First-principles data

[DFT-PBEsol] (100)-oriented 180° domain boundary in polar orthorhombic ZrO2, space group Pca2_1, tetragonal pattern retained, half-cell shift of the polar layers, ε_a = -1.5% and ε_b = 0% normal to the polar axis (remark: not checked against measurements): domain wall formation energy (DWE) = 339.5 mJ/m², cross-wall polarization change (O staying in its cation tetrahedron) = 113.1 μC/cm2